Computed values

An O atom (bonded to 2 Ga and 1 Zn; 3.04 Å from the defect) at an O vacancy (charge +2; the missing O was bonded to 1 Ga and 3 Zn; nearest metals Zn at 2.1 Å, Ga at 2.3 Å, Zn at 2.5 Å, Zn at 2.6 Å and Zn at 3.1 Å) in a-In–Ga–Zn–O with cation ratio In:Ga:Zn = 1:3:6 was studied in r2SCAN meta-GGA (remark: not checked against measurements; a learned potential made the glass; includes a lasting rearrangement of the glass; without the cell's charged background, about 0.2 eV higher per unit of positive charge; with the core hole its sign may differ), where its initial-state O 1s binding-energy shift (relative to its element's mean in the defect-free film) equals 0.23 eV and its initial-state O 1s binding-energy shift (relative to the same atom without the defect) equals 0.13 eV.
Within r2SCAN meta-GGA, an O atom (bonded to 2 Ga and 1 Zn; 2.75 Å from the defect) at interstitial H (charge -1; as H on metal; nearest metals Ga at 1.6 Å, Ga at 2.2 Å, Ga at 3.0 Å, Zn at 3.1 Å and Zn at 3.3 Å) in Ga-Zn-O in the amorphous phase (Ga:Zn at. ratio 1:1) (remark: not checked against measurements; a learned potential made the glass; usually not the lowest form at this charge; without the cell's charged background, about 0.2 eV higher per unit of positive charge; with the core hole its sign may differ) is found to have an initial-state O 1s binding-energy shift (relative to its element's mean in the defect-free film) of -0.11 eV and an initial-state O 1s binding-energy shift (relative to the same atom without the defect) of -0.18 eV.
An O atom (bonded to 3 In and 1 Ga; 2.83 Å from the defect) at an O vacancy holding one H (charge -1; as H on metal; the missing O was bonded to 2 In, 1 Ga and 1 Zn; nearest metals Zn at 1.9 Å, In at 2.0 Å, In at 2.5 Å, Ga at 2.6 Å and Zn at 3.2 Å) in amorphous In-Ga-Zn oxide (In:Ga:Zn = 2:1:2) was studied in r2SCAN meta-GGA (remark: not checked against measurements; a learned potential made the glass; metals trap two of the electrons, and in HSE06 such forms are almost never as stable as charge +1; without the cell's charged background, about 0.2 eV higher per unit of positive charge; with the core hole its sign may differ), where its initial-state O 1s binding-energy shift (relative to its element's mean in the defect-free film) equals 0.39 eV and its initial-state O 1s binding-energy shift (relative to the same atom without the defect) equals 0.26 eV.
Within r2SCAN meta-GGA, an O atom (bonded to 2 In and 2 Zn; 2.61 Å from the defect) at an O vacancy holding one H (charge +1; as H on metal; the missing O was bonded to 1 In and 2 Ga; nearest metals Ga at 1.9 Å, Ga at 2.1 Å, In at 2.3 Å, Zn at 2.8 Å and Zn at 3.1 Å) in InGaZnO₄ in the amorphous state (remark: not checked against measurements; a learned potential made the glass; includes a lasting rearrangement of the glass; without the cell's charged background, about 0.2 eV higher per unit of positive charge; with the core hole its sign may differ) is found to have an initial-state O 1s binding-energy shift (relative to its element's mean in the defect-free film) of 0.11 eV and an initial-state O 1s binding-energy shift (relative to the same atom without the defect) of 0.01 eV.
An O atom (bonded to 3 Ga; 2.12 Å from the defect) at interstitial H (charge +1; as a hydroxyl; nearest metals Ga at 2.4 Å, In at 2.5 Å, Ga at 2.5 Å, Zn at 2.6 Å and Ga at 2.9 Å) in a-In–Ga–Zn–O with cation ratio In:Ga:Zn = 2:2:1 was studied in r2SCAN meta-GGA (remark: not checked against measurements; a learned potential made the glass; without the cell's charged background, about 0.2 eV higher per unit of positive charge; with the core hole its sign may differ), where its initial-state O 1s binding-energy shift (relative to its element's mean in the defect-free film) equals 0.87 eV and its initial-state O 1s binding-energy shift (relative to the same atom without the defect) equals 0.22 eV.
An O atom (bonded to 1 In, 1 Ga and 2 Zn; 2.37 Å from the defect) at an O vacancy holding two H (charge +2; as one H on metal and a hydroxyl; the missing O was bonded to 1 In, 1 Ga and 2 Zn; nearest metals Ga at 1.7 Å, Zn at 2.1 Å, Zn at 2.3 Å, In at 2.8 Å and Ga at 3.5 Å) in amorphous In-Ga-Zn oxide (In:Ga:Zn = 1:3:2) was studied in r2SCAN meta-GGA (remark: not checked against measurements; a learned potential made the glass; without the cell's charged background, about 0.2 eV higher per unit of positive charge; with the core hole its sign may differ), where its initial-state O 1s binding-energy shift (relative to its element's mean in the defect-free film) equals -0.13 eV and its initial-state O 1s binding-energy shift (relative to the same atom without the defect) equals 0.11 eV.
Within r2SCAN meta-GGA, an O atom (bonded to 2 In and 2 Zn; 2.83 Å from the defect) at an O vacancy holding one H (charge +1; as H on metal; the missing O was bonded to 3 In; nearest metals In at 2.1 Å, In at 2.2 Å, In at 2.6 Å, Zn at 3.3 Å and Zn at 3.5 Å) in a-In–Ga–Zn–O with cation ratio In:Ga:Zn = 3:1:2 (remark: not checked against measurements; a learned potential made the glass; without the cell's charged background, about 0.2 eV higher per unit of positive charge; with the core hole its sign may differ) is found to have an initial-state O 1s binding-energy shift (relative to its element's mean in the defect-free film) of -0.20 eV and an initial-state O 1s binding-energy shift (relative to the same atom without the defect) of -0.01 eV.
Within r2SCAN meta-GGA, an O atom (bonded to 4 In; 2.59 Å from the defect) at interstitial H (charge -1; as H on metal; nearest metals In at 1.8 Å, In at 2.6 Å, In at 2.7 Å, In at 3.0 Å and In at 3.1 Å) in In-Zn-O in the amorphous phase (In:Zn at. ratio 5:1) (remark: not checked against measurements; a learned potential made the glass; usually not the lowest form at this charge; without the cell's charged background, about 0.2 eV higher per unit of positive charge; with the core hole its sign may differ) is found to have an initial-state O 1s binding-energy shift (relative to its element's mean in the defect-free film) of -0.13 eV and an initial-state O 1s binding-energy shift (relative to the same atom without the defect) of -0.12 eV.
Within r2SCAN meta-GGA, an O atom (bonded to 1 In and 2 Ga; to 3 Ga without the defect; 1.99 Å from the defect) at an O vacancy (charge +2; the missing O was bonded to 2 In and 1 Ga; nearest metals Ga at 2.1 Å, In at 2.4 Å, In at 2.7 Å, Ga at 3.0 Å and Ga at 3.4 Å) in amorphous In-Ga oxide (In:Ga = 1:2) (remark: not checked against measurements; a learned potential made the glass; without the cell's charged background, about 0.2 eV higher per unit of positive charge; with the core hole its sign may differ) is found to have an initial-state O 1s binding-energy shift (relative to its element's mean in the defect-free film) of 0.45 eV and an initial-state O 1s binding-energy shift (relative to the same atom without the defect) of 0.28 eV.
Within r2SCAN meta-GGA, an O atom (bonded to 1 In, 1 Ga and 1 Zn; 2.80 Å from the defect) at an O vacancy holding one H (charge -1; as H on metal; the missing O was bonded to 2 Ga and 1 Zn; nearest metals Ga at 1.8 Å, Zn at 1.9 Å, Ga at 2.7 Å, Ga at 3.1 Å and Ga at 3.4 Å) in a-In–Ga–Zn–O with cation ratio In:Ga:Zn = 1:1:4 (remark: not checked against measurements; a learned potential made the glass; it may ionize in a larger cell; metals trap two of the electrons, and in HSE06 such forms are almost never as stable as charge +1; without the cell's charged background, about 0.2 eV higher per unit of positive charge; with the core hole its sign may differ) is found to have an initial-state O 1s binding-energy shift (relative to its element's mean in the defect-free film) of -0.16 eV and an initial-state O 1s binding-energy shift (relative to the same atom without the defect) of -0.12 eV.
An O atom (bonded to 2 In and 1 Ga; 3.28 Å from the defect) at an O vacancy holding one H (charge +1; as H on metal; the missing O was bonded to 1 In and 2 Ga; nearest metals Ga at 2.1 Å, In at 2.3 Å, Ga at 2.7 Å, Ga at 3.3 Å and In at 3.5 Å) in In-Ga-O in the amorphous phase (In:Ga at. ratio 3:1) was studied in r2SCAN meta-GGA (remark: not checked against measurements; a learned potential made the glass; without the cell's charged background, about 0.2 eV higher per unit of positive charge; with the core hole its sign may differ), where its initial-state O 1s binding-energy shift (relative to its element's mean in the defect-free film) equals -0.28 eV and its initial-state O 1s binding-energy shift (relative to the same atom without the defect) equals 0.03 eV.
An O atom (bonded to 2 In and 1 Ga; 2.68 Å from the defect) at an O vacancy holding one H (charge -1; as H on metal; the missing O was bonded to 2 In and 1 Ga; nearest metals Ga at 1.7 Å, In at 2.3 Å, In at 2.4 Å, Ga at 3.1 Å and In at 3.2 Å) in In-Ga-O in the amorphous phase (In:Ga at. ratio 1:1) was studied in r2SCAN meta-GGA (remark: not checked against measurements; a learned potential made the glass; metals trap two of the electrons, and in HSE06 such forms are almost never as stable as charge +1; without the cell's charged background, about 0.2 eV higher per unit of positive charge; with the core hole its sign may differ), where its initial-state O 1s binding-energy shift (relative to its element's mean in the defect-free film) equals -0.15 eV and its initial-state O 1s binding-energy shift (relative to the same atom without the defect) equals 0.15 eV.